First-principles data

r2SCAN meta-GGA run on triclinic CsTcH₂F₈ [#2] finished: spin splitting between the valence band edges = 2.45 eV, opposite-spin conduction band edge above the CBM = 0.88 eV
r2SCAN+U run on tetragonal CrSnGeO₆ [#102] finished: spin splitting between the valence band edges = 0.22 eV, opposite-spin conduction band edge above the CBM = 1.87 eV